Calculated properties

[DFT-r2SCAN] Sb substituting for Si at the Σ11 (113)[1-10] symmetric tilt grain boundary in fluorite NiSi2, substituting for Si 3.1 Å from the boundary plane, one solute atom per 0.72 nm² (remark: not checked against measurements): segregation energy from a substitutional site in bulk NiSi2 (negative if bound) = -0.56 eV
[RPBE] S incorporated on the Si sublattice at the NiSi2/3C-SiC coincidence interface (both crystals (111)-oriented and Si-terminated), 1 solute per 1.13 nm², 9:13 surface unit cell match, twist angle 13.9°, SiC strain 2.9% and 2.9% (remark: not checked against measurements; an idealized interface, with no sites tried inside the SiC): segregation energy from a substitutional site in bulk NiSi2 (negative if bound) (most stable site) = -1.04 eV
[RPBE] Sb substituting for Si at the metastable form of the coincidence interface of Si-terminated NiSi2(111) with O-terminated α-quartz SiO2(0001), one solute atom per 0.88 nm², matched at 7:4 surface cells, rotated by 19.1°, SiO2 strained by 2.4% and 2.4% (remark: not checked against measurements; an idealized interface, with no sites tried inside the SiO2; the partner has distorted; the clean interface may be only metastable): segregation energy from a substitutional site in bulk NiSi2 (negative if bound) (most stable site) = -1.99 eV
[DFT-r2SCAN] Cl substituting for Ni at the coincidence interface of Si-terminated NiSi2(111) with Ti-terminated TiN(111), 1 solute per 0.88 nm², 7:12 surface unit cell match, twist angle 10.9°, TiN strain -2.8% and -2.8% (remark: not checked against measurements; an idealized interface, with no sites tried inside the TiN; the solute relaxes over 1 Å off that site): segregation energy from a substitutional site in bulk NiSi2 (negative if bound) (most stable site) = -3.08 eV